Compound; Space group; Theory; Result
CrVW2O8; Cmmm; r²SCAN+U; "electrons per atom (filled shells, O 2p) 4.9; band centre from the valence band top (filled shells, O 2p) -4.69 eV"
Mn2LaGeN; Cmcm, No. 63; r²SCAN; "electrons per atom (filled shells, Ge 4s) 1.4; band centre from the valence band top (filled shells, Ge 4s) -9.23 eV; electrons per atom (filled shells, Ge 4p) 3.5; band centre from the valence band top (filled shells, Ge 4p) -2.94 eV; electrons per atom (filled shells, N 2p) 4.2; band centre from the valence band top (filled shells, N 2p) -3.88 eV"
Zr2Rh5Ga; Pbam; r²SCAN; "electrons per atom (filled shells, Ga 4p) 2.3; band centre from the Fermi level (filled shells, Ga 4p) -3.28 eV"
CsGaCr2O8; C2/m; r²SCAN; "electrons per atom (filled shells, Cs 5p) 5.9; band centre from the valence band top (filled shells, Cs 5p) -5.50 eV; electrons per atom (filled shells, Ga 4s) 0.4; band centre from the valence band top (filled shells, Ga 4s) -6.30 eV; electrons per atom (filled shells, Ga 4p) 0.7; band centre from the valence band top (filled shells, Ga 4p) -4.33 eV"